Simulation summary

- tetragonal CuLi3O2 (space group P42/mcm): r2SCANh formation energy -1.6 eV per atom
- monoclinic CaCo2O4 (space group P21/m): r2SCAN+rVV10 magnetic moment per atom 0.0 Bohr magnetons per atom
- monoclinic CuLa2O6Pt (space group P21/m): r2SCAN mean atomic volume 13 Å3/atom
- Ca2YFe2N5 (space group Immm): r2SCAN magnetic moment per atom 0.0 Bohr magnetons per atom
- monoclinic F3Na4O2Sc (space group C2/m): HSE06 calculated minimum direct band gap 5.57 eV
- tetragonal ReSi3Ta2Zr3 (space group P4/nmm): PBE mean atomic volume 18 Å3/atom
- orthorhombic O4Tl3V (space group Imm2): G0W0 with the Bethe-Salpeter equation (from r2SCAN) lowest direct excitonic transition energy from G₀W₀ and the Bethe–Salpeter equation 3.51 eV, calculated excitonic binding energy entering the optical bandgap 0.50 eV
- cubic InNb3 (space group Pm-3n): PBE magnetic moment per atom 0.0 Bohr magnetons per atom
- cubic CoMnRuSc (space group F-43m): r2SCAN formation energy -0.2 eV per atom
- monoclinic CuLiMo2Na2O8 (space group C2/m): r2SCAN crystallographic density D_x 4.06 g/cc, energy above the convex hull of competing phases 45 meV atom⁻¹, cohesive energy 4.99 eV per atom
- K6Ni7F21 (space group R-3): r2SCAN+U formation energy -2.6 eV per atom
- CsAlSiO4 (space group P63): r2SCAN+rVV10 bulk modulus B_0 74 GPa; vs expt.: CsAlSiO4 (ABW framework type zeolite, orthorhombic, Pna21): bulk modulus 42 GPa (298 K, third-order Birch-Murnaghan fit, synchrotron powder X-ray diffraction)
- HgAl2PoTe3 (space group Cm): r2SCAN+rVV10 mean atomic volume 33 Å3/atom
- rhombohedral C3STa6 (space group R-3m): r2SCAN+rVV10 lowest Drude plasma frequency in any crystal direction 1.29 eV, largest principal value of the plasma frequency tensor 2.57 eV, RMS Fermi velocity v_F,rms 3.06 10⁵ m/s, ρλ product 34.0 10⁻¹⁶ Ω m², best-axis ρλ product 26.1 10⁻¹⁶ Ω m², highest ρλ among the transport axes 87.6 10⁻¹⁶ Ω m²
- orthorhombic FeO5Sr4 (space group Pmmm): r2SCAN+U+rVV10 largest atom-resolved magnetic moment 3.30 Bohr magnetons, μ_0M_s 0.00 T, energy change from FM to the most stable non-FM ordering -119 meV per magnetic atom
- orthorhombic Bi2Cs2NaY (space group Ibam): PBE crystallographic density D_x 4.89 g/cc, energy above the convex hull of competing phases -59 meV atom⁻¹, cohesive energy 2.57 eV per atom
- La2Ni2I (space group P63/mmc): r2SCAN+rVV10 formation energy -0.8 eV per atom
- orthorhombic Na2S3Th (space group Immm): HSEsol mean atomic volume 23 Å3/atom
- cubic AlO6OsSr2 (space group Fm-3m): HSE06 mean atomic volume 11 Å3/atom
- cubic OsSTe (space group P213): HSE06 calculated energy band gap 0.7 eV
- tetragonal Bi7F5O6S2 (space group I4mm): r2SCAN+rVV10 crystallographic density D_x 8.83 g/cc, cohesive energy 3.96 eV per atom
- cubic Fr2GeH6 (space group Fm-3m): G₀W₀@r2SCAN calculated smallest vertical QP gap minus fundamental QP gap (G₀W₀ without e–h interaction) 0.34 eV
- LiLa4RhO8 (space group Cmmm): r2SCAN mean atomic volume 15 Å3/atom
- triclinic BeHPO4·6H2O (space group P1): r2SCAN+rVV10 crystallographic density D_x 1.81 g/cc, cohesive energy 4.06 eV per atom
- NaPdF4 (space group P21/c): r2SCAN largest atom-resolved magnetic moment 0.54 Bohr magnetons, μ_0M_s 0.00 T
- hexagonal BeN2Ti (space group P63mc): r2SCANh mean atomic volume 9 Å3/atom
- tetragonal F6Pd2Pt (space group P42/mnm): r2SCAN largest atom-resolved magnetic moment 1.31 Bohr magnetons, μ_0M_s 0.00 T
- MnO(OH)2 (space group Ama2): r2SCAN+U magnetic moment per atom 0.0 Bohr magnetons per atom
- orthorhombic N4ThTi2 (space group Pnma): r2SCAN crystallographic density D_x 7.72 g/cc, energy above the convex hull of competing phases 90 meV atom⁻¹, cohesive energy 6.59 eV per atom
- tetragonal BaCoLa2O5 (space group I4/mcm): r2SCAN formation energy -3.0 eV per atom
- tetragonal F8GeSi (space group P-421m): HSE06 calculated minimum direct band gap 8.56 eV
- Al2Ta4O13 (space group C2/m): PBE calculated energy band gap 3.7 eV